HgInSbSe [R3m] / SevenNet-l3i5 (machine-learned potential) / shear modulus (VRH average) 12.95 GPa / Young's modulus E in the Hill approximation 34.99 GPa / second-order elastic constant C11 58.74 GPa / second-order elastic constant C12 31.99 GPa / second-order elastic constant C13 27.19 GPa / second-order elastic constant C33 63.32 GPa
Sr₂MgNbO₆ [C2/m] / MACE-MPA-0 (machine-learned potential) / shear modulus (VRH average) 42.27 GPa / Young's modulus E in the Hill approximation 113.5 GPa / VRH Poisson's ratio 0.342 / polycrystalline P-wave velocity 6.018 km s⁻¹ / polycrystalline transverse sound velocity 2.948 km s⁻¹ / ΘD (elastic) 416.4 K
WAu₇ [I4/mmm] / EAM (force field) (remark: doubtful: it relaxed to a cell whose proportions differ from the given one's by over 8%) / shear modulus (VRH average) 27.49 GPa / Young's modulus E in the Hill approximation 78.09 GPa / second-order elastic constant C11 183.1 GPa / second-order elastic constant C12 149.5 GPa / second-order elastic constant C13 156.5 GPa / second-order elastic constant C33 183.2 GPa
LaRuC₂ [Amm2] / PET-OMAD-S (machine-learned potential) / shear modulus (VRH average) 39.79 GPa / Young's modulus E in the Hill approximation 109.5 GPa / ΔE (vs. Cmcm phase) 59.30 meV per atom / VRH Poisson's ratio 0.376 / polycrystalline P-wave velocity 5.216 km s⁻¹ / polycrystalline transverse sound velocity 2.322 km s⁻¹